Computed values

## a-InGaZnO4 (low density, 5.24 g/cc), Ga atom (neighbours O at 1.94, 1.95, 2.00 and 2.00 Å; H at 1.69 Å; nearest metal Zn at 2.91 Å; 1.69 Å from the defect) at an O vacancy holding two H (charge +2; as one H on metal and a hydroxyl; the missing O was bonded to 2 Ga and 1 Zn; nearest metals Ga at 1.9 Å, Ga at 1.9 Å, Zn at 2.6 Å, In at 3.6 Å and Ga at 3.8 Å)
r²SCAN results
remark: such values missed their lab check; a learned potential made the glass
⁷¹Ga quadrupolar coupling constant C_Q: -9.9 MHz
asymmetry ηQ of the quadrupole coupling tensor: 0.71